{"formula": "Rh substituting for Al at the Σ5 (310)[001] symmetric tilt grain boundary in CsCl-type RhAl", "case": "substituting on the most open Al site, one antisite atom per 0.84 nm²", "xc": "DFT (r2SCAN)", "remark": "not checked against measurements", "E_seg vs. substitutional solute in bulk RhAl (E_seg < 0: segregation favored) [eV]": -0.91}